According to r2SCAN meta-GGA, the Zr4CN(110) surface (No. 109) (5.4 Å thick) has a D(E) averaged from about 0.2 eV below to about 0.2 eV above E_F of 0.771 states/eV per atom. According to r2SCAN meta-GGA, the Nb4CrN5(001) surface (No. 87) (4.3 Å thick) has an electron work function of 2.88 eV.